DFT results

DFT-r2SCAN gives a Ga atom (bonded to 5 O at 1.89 to 2.10 Å) in melt-quenched amorphous InGaZnO4 (quench rate 3 K/ps) (sample 1, generated by quenching, no defect introduced) (remark: such values missed their lab check; a learned potential made the glass) a quadrupole interaction constant C_Q of the ⁷¹Ga nucleus of -11.3 MHz and an asymmetry parameter of the nuclear quadrupole interaction of 0.25.
r²SCAN + Landauer transport predicts that the Σ3 (55-7)/(-1-13)[1-10] asymmetric tilt grain boundary in fcc Rh (remark: this method missed its lab check) has a RA product of 0.353 fΩ m², an average reflection probability R for electrons incident from the (55-7) grain of 43.3 %, an average reflection probability R for electrons incident from the (-1-13) grain of 46.3 % and a specific Landauer conductance (per unit area) of 1.269 ×10¹⁵ S/m².
ωB97X-D3(BJ) gives gaseous GeFBr3⁻ (doublet, anion of: tribromofluorogermane) a lowest Hirshfeld spin population on a single Br atom of 0.14 and a highest Br Hirshfeld spin population of 0.25.
one-shot HSE06 on r²SCAN+rVV10 orbitals and geometries predicts that a freestanding (001)-oriented tetragonal Hf0.5Zr0.5O2 (P42/nmc) thin film with a thickness of 6 cation layers (bare slab with cations ordered in alternating Hf and Zr planes, Miller indices for a 3.6 × 3.6 × 5.2 Å cell) (remark: not checked against measurements) has a specific surface energy (mean of both faces) of 1.30 J m⁻², an energy with respect to the bulk monoclinic (P21/c) phase of 471.6 meV per cation and a total energy of the corresponding bulk phase relative to the bulk m-phase (P21/c) of 125.5 meV per cation.
HISS gives a Rh interstitial in α-gallium nitride (spin-polarized, total moment 0 μB at charge state +3 and 1 μB at charge state +2) (remark: such values missed their lab check) a vertical photoluminescence energy for electron capture at charge +3 of 1.97 eV, a vertical excitation energy from the defect level to the CBM, initial charge state +2 of 3.78 eV, a vertical luminescence energy for valence-band hole capture, initial defect charge +2 of 0.28 eV and a vertical absorption energy for exciting a valence band electron to the defect at charge +3 of 2.09 eV.
DFT-HSE06 predicts that an O vacancy near the interface of amorphous Al2O3 on bixbyite In2O3(001) (interface 1, depth 5.2 Å into a-Al2O3, 3 aluminum neighbors) (remark: one site in one model; the defect moves or rebonds away from this site) has an integrated spin density in charge state +1 of 1 μ_B, a minimum aluminum–aluminum separation across the vacancy in the +1 charge state of 3.15 angstrom and a max. Hirshfeld spin per atom (Al, q = +1) of 0.40 μ_B.
r²SCAN+rVV10 gives the reaction GeCl2(g) + H* → GeHCl2* (insertion in a surface bond) at a surface Ge atom next to Ge on Si(001)-(2×1):H (in-plane supercell area of 2.36 nm²) a ΔE_ZPE for the forward barrier from the adsorbed state of -0.02 eV, a ZPE(TS) − ZPE(separated reactants) of -0.01 eV, a ZPE contribution to the adsorption energy of the intact reactant of 0.01 eV and a zero-point correction to the reaction energy (from the separated reactants to the product) of 0.05 eV.
r²SCAN+rVV10 predicts that SiH3(NEt2) adsorbed on bare α-Al2O3(0001) (non-dissociative adsorption, θ = 0.73 nm⁻²) (remark: not checked against measurements; partly dissociated, with a bond stretched by over 18%; at best metastable, as a reacted form is lower in r2SCAN+rVV10) has an electronic adsorption energy ΔE_ads, exothermic negative of -2.40 eV.
r²SCAN with HSE06 band edges predicts that Na on Si's site in alpha-Si3N4 (P31c) (on the 6c site with 4 N neighbours at a mean 1.74 Å) (remark: the host's gap may be too narrow) has a (-/0) thermodynamic transition level above the valence band edge of 1.36 eV, a (-/0) thermodynamic transition level below the conduction band edge of 4.77 eV, a (2-/-) thermodynamic transition level above the valence band edge of 3.11 eV and a (2-/-) thermodynamic transition level below the conduction band edge of 3.02 eV.
RPBE gives cubic molybdenum (Im-3m) ([111] tensile test at a constant confining pressure of 8 GPa, other stresses relaxed, stress and strain measured from the hydrostatically compressed state) (remark: not checked against measurements) a theoretical tensile strength, taken at the first true-stress peak of 32.4 GPa and an engineering strain corresponding to the ideal tensile strength of 22.5 %.
DFT-PBEsol gives antipolar orthorhombic (Pbca) ZrO2 with Ce on 6.25% of the cation sites, with the dopants filling adjacent cation planes in turn, normal to the polar phase's b axis (stress-free, Zr30Ce2O64 cell) (remark: not checked against measurements) an energy difference from the polar Pca2_1 phase, E − E(Pca2_1) of -8.4 meV per formula unit.
HSE06 on r²SCAN geometries predicts that an O atom (neighbours Ga at 1.87 Å (which has 3 O), Ga at 1.88 Å (4 O), Ga at 2.09 Å (5 O); 2.49 Å from the defect) at an O vacancy (charge +1; the missing O was bonded to 3 Ga and 1 Zn; nearest metals Ga at 1.7 Å, Ga at 2.1 Å, Ga at 2.1 Å, Zn at 2.7 Å and Ga at 3.5 Å) in amorphous ternary oxide containing gallium and zinc in a mole ratio of 5 to 1 (remark: a learned potential made the glass; this form is never the stable one in HSE06) has a l = 0 component of the spin population in the atom's PAW augmentation sphere of 0.007 electrons and an α minus β p-electron population in the atom's PAW sphere of 0.051 electrons.
r²SCAN on r²SCAN+rVV10 geometries predicts that a vacancy of N at the 180° domain wall on (21-30) in wurtzite AlN (an IDB* with a kink every 2½ cells, whose step moves those kinks, at +4% biaxial strain across the polar axis, charge +1, one defect per 83 Å² of wall) (remark: not checked against measurements; uncorrected for its images' field, which can attract the wall) has a binding energy of the defect to the domain wall, positive for attraction of 0.157 eV and an absolute energy difference between the two domains of 0.000 eV.
HSE06 ΔSCF on r²SCAN+rVV10 geometries predicts that an S atom (in SH; bonded to H, and to 2 Zr of the surface; accepting an H bond from O) of reacted H2S (split into SH (on Zr) and H (on O)) on OH-terminated m-ZrO2(-111) (4.5 bridging OH nm⁻²) (θ = 0.75 nm⁻²) (remark: its lab check passed, but had no case like this; other products may be lower) has an E_B(S 2p3/2) (adsorbate-free surface E_vac = 0, calibrated to one experimental line) of 166.51 eV.
HSE06 ΔSCF on r²SCAN geometries gives an O atom (of a hydroxyl; neighbours In at 2.14 Å (which has 6 O), In at 2.34 Å (6 O), In at 2.43 Å (5 O); H at 0.969 Å; 0.97 Å from the defect) at interstitial H (charge +1; as a hydroxyl; nearest metals In at 2.5 Å, In at 2.8 Å, In at 2.9 Å, In at 3.1 Å and In at 3.1 Å) in amorphous mixed oxide of indium, gallium and zinc in the atomic proportions 3:1:1 (remark: a learned potential made the glass; without the cell's charged background, about 0.2 eV higher per unit of positive charge) a ΔBE(O 1s) relative to the O mean in the defect-free film of 1.97 eV.
DFT-r2SCAN gives an O atom (bonded to 1 Ga and 3 Zn; 3.44 Å from the defect) at interstitial H (charge -1; as a hydroxyl; nearest metals Ga at 2.2 Å, Ga at 2.4 Å, Zn at 2.4 Å, Zn at 2.6 Å and Zn at 2.7 Å) in amorphous ternary oxide containing gallium and zinc in a mole ratio of 1 to 1 (remark: such values missed their lab check; a learned potential made the glass; metals trap two of the electrons, and in HSE06 such forms are almost never as stable as charge +1; includes a lasting rearrangement of the glass; the sign means little, as η is near 1) a C_Q (e²qQ/h) of ¹⁷O of 2.24 MHz and an asymmetry parameter of the nuclear quadrupole interaction of 0.96.
ωB97M-V/SMD//B3LYP-D4 gives the breaking of the Si-Ge bond in a cluster model of SiGe, Si(GeH3)(OH)2-GeH3, on reaction with HCl in the aqueous phase (extra explicit H2O: 3, etchant: 1 mol/L, preassociated, pathway: direct, no adduct) (remark: this method missed its lab check) a relative Gibbs energy of the pre-reactive complex (25 °C, separated reactants as zero) of 13.7 kJ mol⁻¹, a free energy of activation for step 1 (Si-Ge bond rupture with Si-Cl bond formation) relative to the separate reactants at 25 °C of 94.9 kJ mol⁻¹, a free energy at 25 °C of the bond-cleaved intermediate with a new group on the centre, relative to the isolated reactants of 75.3 kJ mol⁻¹, a Gibbs free energy of TS2 (2 H transfers) relative to the separated reactants at 25 °C of 79.3 kJ mol⁻¹ and a free energy of the product complex with respect to the isolated reactants at 25 °C of -59.8 kJ mol⁻¹.
DFT (LDA) gives rutile TiO2 ((001) epi film, 50% of full strain to SnO2, SG I-4, ideal rutile axes a ≤ b, single domain, 0 K, const. strain) (remark: the same calculation in r2SCAN+rVV10 missed its lab check; its symmetry isn't settled; undoped rutile TiO2 comes out much too soft) an effective dielectric constant perpendicular to the film plane over a ±1 MV/cm field range of 389, an electric-field-induced polarisation normal to the film plane at 1 MV/cm of 34.33 μC/cm2 and a dielectric energy storage density under a field of 1 MV/cm perpendicular to the film of 14.16 J/cm³.
r²SCAN+rVV10//rev-vdW-DF2 gives the surface reaction O2(ad) → 2 O(ad) on Ru(0001) with coadsorbed acetylacetonate (acac) at 1.9 nm⁻² (1.59 nm² cell, acac: acetylacetonate) (remark: not checked against measurements; an adsorbed state may be short-lived) a Δ_rE for separately adsorbed species of -3.53 eV.
ωB97M-V/C-PCM//B3LYP-D4 with no outer waters and a literature proton hydration energy gives the proton dissociation step [Fe(C3H4N2)(H2O)5]^2+ <=> [Fe(C3H4N2)(OH)(H2O)4]^+ + H^+ in water (ligand, in any protonation state: pyrazole) (remark: the same calculation in ωB97M-V/SMD missed its lab check) a dissociation constant (pKa, 25 °C) of 4.2.
DFT-r2SCAN gives a H interstitial in cubic hafnium nitride (Fm-3m) (energetically preferred site, H with 4 Hf and 4 N neighbors, referenced to H2 gas) (remark: not checked against measurements) a dissolution energy neglecting zero-point vibrations of 1.41 eV and an E_sol (with ZPE) of 1.55 eV.
DFT-HSE06 gives Cu on C's site in C (Fd-3m) (charge +1, spin 1, about C3v symmetry, nucleus: C with 4 C at 1.53 to 1.55 Å, 3.86 Å from the atom with the most spin, mean of 3 alike) a ¹³C Fermi contact term a of 10.3 MHz, a b(¹³C) (where A∥ = a + 2b) of 2.03 MHz, a net unpaired spin inside the atomic Voronoi polyhedron of 0.028 electrons, a local s-channel spin population (PAW-sphere projection) of 0.003 electrons and a net p-electron spin within the atom's projector augmented-wave sphere of 0.019 electrons.
ωB97M-V//ωB97X-D3(BJ) gives gaseous CoCl2(OH) (name: dichloro(hydroxo)cobalt) (remark: not checked against measurements; unsure, as CCSD(T) disagrees) an adiabatic ionization potential with rearrangement of the cation of 10.35 eV.
r²SCAN with semicore states predicts that an In atom (bonded to 6 O at 2.11 to 2.44 Å) in amorphous ternary oxide containing indium and gallium in a mole ratio of 1 to 1 (sample 4, generated by quenching, no defect introduced) (remark: such values missed their lab check, which had only other elements; a learned potential made the glass) has an indium-115 quadrupolar coupling C_Q of 224 MHz.
DFT-r2SCAN gives SiGe (F-43m) with Sn on 3.7% of the Ge sites (8.7×10²⁰ cm⁻³) (ordered alloy, periodic array of neutral dopants, at the undoped r2SCAN lattice, no spin-orbit coupling) (remark: not checked against measurements) an energy of the L valley above the CBM (undoped) of 0.421 eV and a doping-induced change in the conduction valley offset E_L − E_c of 0.015 eV.
r²SCAN-D4/SMD//B3LYP-D4 gives the aqueous cleavage of the Si-N bond of Si(OH)3-NH2 (a cluster model of silicon nitride) by H3PO4 with H3O⁺ (3 further explicit waters, etchant at 1 mol/L, its parts already together, associative path) (remark: this method missed its lab check; ωB97M-V's Si-N barriers are far below those from measured etch rates) a Gibbs energy of activation at 25 °C taken as the largest increase from the reactants or any preceding minimum of 23.3 kJ mol⁻¹ and a log₁₀(k_TST/s⁻¹) per bond (25 °C, [preassociated etchant] = 1 M) of 8.7.
DFT-HSE06 gives a P substitutional on Si in α-quartz silica (P3221) (lowest-energy configuration for each charge state) (remark: not checked against measurements) a variation in defect formation energy with Fermi level at the top of the valence band, charge state +1, isotropic volume change of -1.5% of -40 meV, a variation in defect formation energy with Fermi level at the top of the valence band, charge state +1, isotropic volume change of +1.5% of 44 meV, a strain-induced shift in formation energy under -2% in-plane biaxial strain on (001), q = +1, E_F = E_VBM of -105 meV, a strain-induced shift in formation energy under +2% in-plane biaxial strain on (001), q = +1, E_F = E_VBM of 128 meV, a strain-induced shift in formation energy for the lowest-energy defect orientation, uniaxial stress along [100], -1% strain, q = +1, E_F = E_VBM of -31 meV and a strain-induced shift in formation energy for the lowest-energy defect orientation, uniaxial stress along [100], +1% strain, q = +1, E_F = E_VBM of 26 meV.
RPBE//rev-vdW-DF2 gives the bond scission of adsorbed Co(CO)(NO) that gives Co(NO)* and CO* on the Si-terminated (111) surface of CoSi2 (remark: this method puts whole depositions too far uphill) a Δ_rE for separately adsorbed species of -1.08 eV.
r²SCAN ΔSCF predicts that a Hf atom (bonded to 7 O at 2.05 to 2.81 Å and 1 N at 2.82 Å; bonded to the added O; 2.8 Å into the amorphous HfO2 from the electrode's outer plane) at interstitial O (1.7 Å into the amorphous HfO2 from the electrode's outer plane) in a stack of amorphous HfO2 layer between (001)-oriented TiN electrodes (remark: atoms' shifts narrowly missed their lab check; one small model of the interface; the stack has a lower, rebuilt form; includes a wider rearrangement of the stack; atoms move off their sites; a final state screened by an electron from the metal, up to 1 eV under the poorly screened one; the oxide's binding energies are probably too high) has a ΔBE (Hf 4f, Fermi-referenced solid minus vacuum-referenced HfF4 gas) of -7.99 eV.
r²SCAN on r²SCAN+rVV10 geometries predicts that a C atom (bonded to 3 H and N; C-N 1.46 Å) of intact adsorbed HfCp(NMe2)3 on clean Si(100)-p(2×2) with buckled dimers (θ = 0.85 nm⁻²) (remark: partly dissociated, with a bond stretched by over 18%) has a Bader effective charge of carbon in the ground state of 0.37 e, a Bader charge of C with the core hole (hole charge included) of -0.75 e and an increase in the adsorbate's Bader electron population with the core hole (an overestimate of the charge transfer) of 0.19.
PBE0-D3(BJ)/SMD//B3LYP-D4 with no outer waters gives the aqueous conversion of [Ti(H2O)7]⁴⁺ (capped trigonal prismatic, singlet) to [Ti(H2O)8]⁴⁺ (square antiprismatic, singlet) (reaction balanced with liquid water) (remark: not checked against measurements) a standard Gibbs free energy change at 25 °C of 11.6 kJ mol⁻¹.
PBEsol ΔSCF on r²SCAN+rVV10 geometries predicts that a Cl atom (in Cl3Si; bonded to Si; one of 3 alike) of reacted SiCl4 (split into Cl3Si (on O) and Cl (on Zn)) on hydroxylated w-ZnO(0001) with a bridging OH coverage of 5.6 nm⁻² (θ = 0.92 nm⁻²) (remark: not checked against measurements; the slab has an unscreened polarization field; other products may be lower) has a Cl 2p3/2 BE shift (reference: Cl attached to Si in SiCl4 vapor) of -3.16 eV.